formula  space group  case  functional  result
C22H28Br2N4O2PtS2  No. 2  -  HSE06  calculated smallest direct band-gap energy E_g,dir 3.26 eV; calculated E_g (with SOC) 3.14 eV; calculated lowest direct energy gap with spin–orbit effects 3.14 eV
BiSbS3  No. 62  -  r²SCAN+rVV10  average Bader volume per Bi atom 23.1 Å³; average Bader volume per Sb atom 22.7 Å³; average Bader volume per S atom 29.1 Å³
Ti10BSb6  No. 162  121Sb Mössbauer spectrum  r²SCAN  δ(Sb) relative to InSb 1.93 mm/s; Sb quadrupole coupling constant 6.14 mm/s; Sb-site V_zz -14.0 ×10²¹ V/m²; EFG asymmetry parameter η at the Sb site 0.86
K2OsBr4Cl2  No. 12  -  r²SCAN+rVV10 shifted to the HSE06 gap  refractive index n for 589 nm light polarised at 7° to the c axis 2.14; index of refraction for b-polarized light (589 nm) 2.18; refractive index (589 nm, nearly ⊥ bc plane) 2.26
Co4RhPt  Cmcm  -  r²SCAN  volume magnetization μ_0M 1.47 T; spin polarization P at the Fermi energy -60 %
Ti3Ir5  No. 65  -  r²SCAN  plasma frequency ω_p 3.65 eV; root-mean-square Fermi velocity 4.02 ×10⁵ m/s; product of resistivity and mean free path 15.9 ×10⁻¹⁶ Ω m²; minimum plasma frequency 3.53 eV; largest intraband plasma frequency 3.79 eV; ρ × λ (best axis) 14.6 ×10⁻¹⁶ Ω m²
CaMgPd2  No. 123  -  r²SCAN  nearest-neighbour Mg–Pd distance 2.76 angstrom; nearest-neighbour Ca–Pd distance 3.03 angstrom
MgPd14Bi  No. 123  -  r²SCAN  unscreened intraband plasma energy 3.64 eV; lowest principal unscreened plasma frequency 3.30 eV; −Re(ε)/Im(ε) at a wavelength of 633 nm 0.60; fraction of incident sunlight absorbed by an opaque specimen 31 %; visible light transmission (VLT) through a 10 nm film 24 %; spectral extent of optical hyperbolicity 0.00 eV
BaYFe2O5  No. 123  -  r²SCAN + spin-orbit coupling  MAE/V -1.93 MJ/m³; MAE -0.70 meV per magnetic atom
NpO2Br  No. 11  -  r²SCAN+rVV10  heat of formation -2.7 eV/atom
NiPd4Ag2  No. 65  -  r²SCAN  ε_2^inter(0.5 eV) 78; ε_2^inter(0.75 eV) 46; ε_2^inter(1 eV) 35; ε_2^inter(1.25 eV) 27; ε_2^inter(1.5 eV) 22; ε_2^inter(2 eV) 16
NiSb3(PO4)6  No. 146  -  r²SCAN+U  valence band edge splitting ΔE_v between spin channels 0.00 eV; spin splitting between the conduction band edges 2.69 eV
Sc10Sn3Te3  No. 189  -  r²SCAN  heat of formation -0.9 eV/atom
KHgRuBr6  No. 149  -  r²SCAN+rVV10  energy separation to the next valence band of the same spin 0.06 eV
Y4ZrSb5  No. 139  -  r²SCAN+rVV10  average Bader volume per Y atom 16.5 Å³; average Bader volume per Zr atom 17.5 Å³; average Bader volume per Sb atom 40.1 Å³
NH4Fe(HAsO4)2  No. 2  -  r²SCAN+U  m*_DOS (electrons) 24 m_0; effective density of states at the conduction band edge at 300 K 2.9e+21 cm^-3; E(next same-spin CB) − E(lowest CB) 0.00 eV; hole effective mass m_p* 32 m_0; DOS effective mass m*_DOS (holes) 14 m_0; effective valence band density of states (300 K) 1.3e+21 cm^-3
ScMg3Co8  P3m1  -  r²SCAN  μ_Sc -0.41 Bohr magnetons
Ca2ZrNbN4  No. 10  -  r²SCAN  stiffness matrix element C46 9.9 GPa
LiCa2PuO6  No. 14  -  r²SCAN  effective valence band density of states (300 K) 7.2e+19 cm^-3; energy separation to the next valence band of the same spin 0.14 eV; absolute VBM↑–VBM↓ separation 0.13 eV
Na2BeGeCl6  No. 146  -  r²SCAN+rVV10  average Na Bader charge 0.89 e; average Be Bader charge 1.72 e; average Ge Bader charge 1.14 e; average Cl Bader charge -0.77 e
Sr2Pd6SnP  No. 166  -  r²SCAN  K_0 90 GPa
K2LiMnP2  No. 72  -  r²SCAN  calculated band gap 0.0 eV
Y3CuSe6  No. 11  -  r²SCAN + spin-orbit coupling  magnitude of the valence-band spin splitting 0.00 meV; coefficient α of the SOC-induced valence-band spin splitting 0.00 eV Å; conduction-electron spin splitting 0.00 meV; k-linear conduction-band spin-splitting coefficient 0.00 eV Å
LaMnCo2  No. 166  -  r²SCAN  ε_2^inter(0.5 eV) 65; ε_2^inter(0.75 eV) 31; ε_2^inter(1 eV) 28; ε_2^inter(1.25 eV) 26; ε_2^inter(1.5 eV) 28; ε_2^inter(2 eV) 18